{"compound": "RhCl₂(H₂O)₄⁺ (aq)", "system": "oct., spin mult. 1", "method": "B3LYP-D4/C-PCM with no outer waters", "harmonic wavenumber of the highest-frequency mode [1/cm]": 3774}
{"compound": "AlN(101̄0), bare before modification, with each of 1.1 N per nm² replaced by 3 Br", "system": "0.93 nm^2 surface supercell", "method": "r2SCAN+rVV10", "E_VBM − E_vac for the upper half of the slab [eV]": -6.57, "conduction band minimum of the slab's upper half relative to vacuum [eV]": -3.15}
{"compound": "the reaction CH2CHC* → CHCHC* + H* on N/Ti-terminated TiN(100)", "method": "harmonic transition-state theory on r2SCAN+rVV10//rev-vdW-DF2", "remark": "the same calculation in rev-vdW-DF2 missed its lab check on barriers", "log₁₀ of the forward rate constant kf (s⁻¹) at 200 °C": 0.0, "log₁₀ of the forward rate constant kf (s⁻¹) at 300 °C": 2.3, "log₁₀ of the forward rate constant kf (s⁻¹) at 400 °C": 3.8, "log10 of the reverse rate constant in s⁻¹ at 300 °C, per site at unit coverages": 8.8}
{"compound": "N_S defect in freestanding single-layer 2H-MoS₂ at +2% biaxial strain", "method": "HSE06", "remark": "such sites, shapes and spins missed their lab check", "overall spin moment when the charge is -1 [μ_B]": 0.0, "nearest-neighbor distance of the N atom (to Mo) in the -1 charge state [angstrom]": 2.01, "QB(N) at q = -1 [e]": -1.18}
{"compound": "Ge–H bond-breaking reaction between HF and the Ge(GeH₃)₂F–H cluster model of Ge in water", "system": "3 additional explicit H₂O, etchant at 1 mol L⁻¹, associative reaction path", "method": "ωB97M-V/C-PCM//B3LYP-D4", "remark": "this method missed its lab check; ωB97M-V's barriers for Ge and SiGe are far above those from measured etch rates", "maximum Gibbs energy rise from the reactants or any minimum to a later transition state at 25 °C [kJ mol⁻¹]": 130.5, "log₁₀(k_TST/s⁻¹) per bond (25 °C, [etchant] = 1 M)": -10.1}
{"compound": "gas-phase dissociative ionization e⁻ + SnCl2(NEtMe) → SnCl(NEtMe) + Cl⁺ + 2 e⁻", "method": "B2GP-PLYP-D3(BJ)//ωB97X-D3(BJ)", "remark": "not checked against measurements", "thermochemical threshold at 0 K [eV]": 15.01}
{"compound": "(111) superlattice composed of the perovskites SrTiO₃ and BaTiO₃", "system": "3 and 1 cation planes in turn, stress-free, space group Cm, pseudocubic axes a ≤ b ≤ c", "method": "PBEsol", "remark": "not checked against measurements; the cell is polar, so this may be a frozen ferroelectric's response; its symmetry isn't settled; omits the quantum motion that keeps real SrTiO3 non-polar", "ionic polarisation (point-charge model, formal valences) [μC/cm²]": 16.6}
{"compound": "aqueous cleavage of the B-O bond of [B(OH)2F-OSiH3]⁻ (a cluster model of borosilicate glass) by water", "system": "3 further explicit waters, in pure water, dissociative path", "method": "ωB97M-V/SMD//B3LYP-D4", "remark": "this method missed its lab check", "Gibbs energy change ΔG for forming the prereaction complex from the separated reactants at 25 °C [kJ mol⁻¹]": 9.1, "Gibbs energy of the first transition state relative to the separated reactants (B-O breaks, 25 °C) [kJ/mol]": 64.5, "free energy of the bond-cleaved intermediate (no replacement group bound) with respect to the isolated reactants at 25 °C [kJ mol⁻¹]": 42.0, "ΔG‡(TS2) with respect to the separated reactants for B–O bond formation at 25 °C [kJ mol⁻¹]": 62.1, "Gibbs free energy change from the separated reactants to the product complex at 25 °C [kJ mol⁻¹]": 18.3}
{"compound": "gaseous In(NEtMe)2⁻", "system": "singlet, anion of: bis(ethylmethylamido)indium", "method": "ωB97X-D3(BJ)", "E_ZPE [eV]": 5.916}
{"compound": "gas-phase reaction [AlCl2(OtBu)]2 → 2 AlCl2(OtBu)", "method": "a collision-limit estimate on CCSD(T)//PBE0-D3(BJ)", "remark": "not checked against measurements", "upper-limit estimate of log10(k∞ / s⁻¹) at T = 200 °C": -12.9, "upper-limit estimate of log10(k∞ / s⁻¹) at T = 300 °C": -7.0, "upper-limit estimate of log10(k∞ / s⁻¹) at T = 400 °C": -2.8}
{"compound": "surface reaction SiH₂I_ads → SiH₂_ads + I_ads on single-crystal Mo(321)", "method": "harmonic transition-state theory on RPBE//rev-vdW-DF2", "remark": "the saddle is mainly another motion than the bond's breaking", "log₁₀ of the forward rate constant kf (s⁻¹) at 200 °C": 9.5, "log₁₀ of the forward rate constant kf (s⁻¹) at 300 °C": 10.0, "log₁₀ of the forward rate constant kf (s⁻¹) at 400 °C": 10.4, "log10 of the reverse rate constant in s⁻¹ at 300 °C, per site at unit coverages": -5.9}
{"compound": "otherwise H-terminated 4H-SiC(0001)", "system": "reaction C2H2(g) → C2H2* (addition to dangling bonds; one C atom bonds to the bare site) at a bare Si atom, neighbouring Si site occupied by H, cell area 0.98 nm²", "method": "transition-state theory on r2SCAN+rVV10", "remark": "this method missed its lab check on barriers", "log10(rate/s⁻¹) per free site from the gas at 1 Torr, 1100 °C": 4.3, "log10(rate/s⁻¹) per free site from the gas at 1 Torr, 1350 °C": 4.4, "log10(rate/s⁻¹) per free site from the gas at 1 Torr, 1600 °C": 4.4}
{"compound": "amorphous InZnO_x (In/Zn = 1/1)", "system": "O atom (bonded to 3 In; 2.67 Å from the defect) at an O vacancy (charge +2; the missing O was bonded to 4 In; nearest metals In at 2.1 Å, In at 2.3 Å, In at 2.6 Å, In at 2.7 Å and Zn at 3.0 Å)", "method": "r2SCAN", "remark": "not checked against measurements; a learned potential made the glass; includes a lasting rearrangement of the glass; without the cell's charged background, about 0.2 eV higher per unit of positive charge; with the core hole its sign may differ", "initial-state ΔBE(O 1s) vs. the O mean in the defect-free film [eV]": -0.28, "initial-state O 1s core-level binding energy shift relative to the same atom in the defect-free structure [eV]": -0.03}
{"compound": "diamond cubic Si", "space_group": "Fd3̄m", "system": "complex formed by a substitutional Pt dopant and an interstitial H atom, charge 0, spin 1/2, about Cs symmetry, nucleus: Si with 4 Si at 2.35 to 2.36 Å, 5.94 Å from the atom with the most spin, mean of 2 alike", "method": "DD-PBE0 on HSE06 geometries", "remark": "the isotropic part lacks core polarization", "A_iso(²⁹Si) [MHz]": -19.9, "axial component b of the ²⁹Si hyperfine tensor (A∥ = a + 2b) [MHz]": -4.35}
{"compound": "reaction C₂H₅* + O* → C₂H₄* + OH* on the Ru(0001) surface", "method": "harmonic transition-state theory on RPBE//rev-vdW-DF2", "log10 of the site-normalized forward rate constant in s⁻¹ at unit coverages, 200 °C": 0.0, "log10 of the site-normalized forward rate constant in s⁻¹ at unit coverages, 300 °C": 2.2, "log10 of the site-normalized forward rate constant in s⁻¹ at unit coverages, 400 °C": 3.8, "log10 of the reverse rate constant in s⁻¹ at 300 °C, per site at unit coverages": 6.0}
{"compound": "gaseous InF", "system": "name: indium monofluoride", "method": "CCSD(T)//ωB97X-D3(BJ)", "remark": "not checked against measurements", "vertical ionization energy [eV]": 10.16, "first adiabatic ionization energy [eV]": 10.07, "VEA [eV]": 0.16, "adiabatic electron affinity [eV]": 0.20, "negative-ion vertical detachment energy [eV]": 0.24}
{"compound": "a-HfO₂ slab with 6.7 surface OH per nm²", "system": "reaction O-H* + Ru(EtCp)2 → O-Ru(EtCp)* + EtCpH (Ru(EtCp)2 = bis(ethylcyclopentadienyl)ruthenium) at a full inhibitor layer of trimethoxy(propyl)silane (bound by Si(nPr)(OMe)3 + H* → SiC5H13O2* + CH4O; 2.5 per nm²), less one molecule per cell,, simulation cell cross-section 1.19 nm²", "method": "HSE06-D3(BJ)//r2SCAN+rVV10", "remark": "not checked against measurements; a surface atom is drawn up, over an unknown barrier; one patch of a glass that a learned potential made", "final-state energy with products adsorbed, relative to reactants at infinite separation [eV]": 1.90}
{"compound": "amorphous WO3 with 4.1 OH per nm² (a model of tungsten's native oxide)", "system": "reaction O-H* + MoCp2H2 → O-MoH(C5H5)2* + H2 (MoCp2H2 = bis(cyclopentadienyl)dihydridomolybdenum), 1.46 nm² cell", "method": "rev-vdW-DF2//r2SCAN+rVV10", "remark": "r2SCAN+rVV10 missed its lab check on barriers; from a constrained structure, not a true saddle; its electronic state is in doubt; one patch of a glass that a learned potential made", "activation energy from the adsorbed state [eV]": 2.46, "transition-state energy referenced to the reactants at infinite separation [eV]": 1.24}
{"compound": "amorphous InGaO_x (In/Ga = 1/5)", "system": "In atom (bonded to 5 O; 3.50 Å from the defect) at an O vacancy holding one H (charge -1; as H on metal; the missing O was bonded to 3 Ga; nearest metals Ga at 1.9 Å, Ga at 2.0 Å, Ga at 2.6 Å, Ga at 3.2 Å and Ga at 3.4 Å)", "method": "r2SCAN", "remark": "not checked against measurements; a learned potential made the glass; metals trap two of the electrons, and in HSE06 such forms are almost never as stable as charge +1; without the cell's charged background, about 0.2 eV higher per unit of positive charge; with the core hole its sign may differ", "initial-state ΔBE(In 1s) vs. the In mean in the defect-free film [eV]": 0.33, "initial-state In 1s core-level binding energy shift relative to the same atom in the defect-free structure [eV]": 0.00}
{"compound": "beta-Si₃N₄", "space_group": "P6₃/m", "system": "complex formed by C replacing Si and an interstitial H atom, charge 0, spin 1/2, about Cs symmetry, nucleus: Si with 4 N at 1.72 to 1.80 Å, 2.93 Å from the atom with the most spin, mean of 2 alike", "method": "HSE06", "remark": "this charge is never the stable one; the isotropic part lacks core polarization", "²⁹Si principal hyperfine coupling constant (smallest in magnitude) [MHz]": -33.2, "²⁹Si A-tensor principal component of second-largest magnitude [MHz]": -34.2, "largest-magnitude principal value of the ²⁹Si hyperfine tensor [MHz]": -42.1}
{"compound": "hexagonal La₂O₃", "space_group": "P3̄m1", "system": "complex formed by Al replacing La and an O self-interstitial, minimum-energy configuration at every charge state", "method": "HSE06", "remark": "the pair may not be bound; the supercell may bias an open shell's anisotropy; not checked against measurements", "ε(+1/0) − E_VBM at ΔV/V = -1.5% (hydrostatic) [eV]": 1.007, "ε(+1/0) − E_VBM at ΔV/V = +1.5% (hydrostatic) [eV]": 1.147, "CTL (+1/0) referenced to the valence band edge, -2% in-plane biaxial strain on (001) [eV]": 1.017, "(+1/0) charge transition level above the VBM at -1% strain under uniaxial stress along [100], most favorable defect orientation [eV]": 1.042, "(+1/0) charge transition level above the VBM at +1% strain under uniaxial stress along [100], most favorable defect orientation [eV]": 1.061}
{"compound": "NiAl", "space_group": "Pm-3m", "system": "free-standing 1.21 nm thick (110) film, 6 atomic layers, with 8.6 O atoms/nm² adsorbed in an ordered layer on the top face", "method": "r2SCAN", "O height above the topmost atom of the film [angstrom]": 0.79, "shortest O(ads)–Al interatomic distance [angstrom]": 1.77, "shortest O(ads)–Ni interatomic distance [angstrom]": 1.94}
{"compound": "Si₂N₂O", "space_group": "Cmc2₁", "system": "complex formed by O on the N site and an interstitial H atom, charge +1, spin 1/2, about C1 symmetry, nucleus: O with 2 Si at 1.62 to 1.63 Å, 2.81 Å from the atom with the most spin", "method": "PBEsol on HSE06 geometries", "remark": "this charge is never the stable one", "¹⁷O isotropic hyperfine coupling constant [MHz]": -0.18, "electron–nuclear dipolar coupling constant T for ¹⁷O (A∥ = A_iso + 2T) [MHz]": -1.03, "quadrupolar coupling constant χ of oxygen-17 [MHz]": -5.06, "Voronoi spin population of the atom [electrons]": 0.006}
{"compound": "the Al adatom on Al-terminated CsCl-type RhAl(100)", "system": "ideal cut, lowest-energy termination", "method": "PBEsol", "remark": "the same calculation in r2SCAN missed its lab check on pure metals' adatoms; this ideal face wouldn't be stable in equilibrium", "migration energy Em [eV]": 0.80, "Arrhenius activation energy for diffusion (formation + migration), stoichiometric material at 300 °C [eV]": 1.17}